Simulation summary

the Hf(OH)2I2 + H2O → Hf(OH)3I + HI TS (protolysis, gas phase) (reaction path with spin multiplicity 1) was studied in ωB97X-D3(BJ), where its distance between the Hf and I atoms of the bond being broken equals 3.24 Å, its Mayer bond order of the scissile hafnium–iodine bond equals 0.25, its distance between the H and O atoms of the bond being broken equals 1.53 Å, its Mayer bond order of the scissile hydrogen–oxygen bond equals 0.14, its incipient Hf–O bond distance equals 2.03 Å and its Mayer bond order of the developing hafnium–oxygen bond equals 0.82.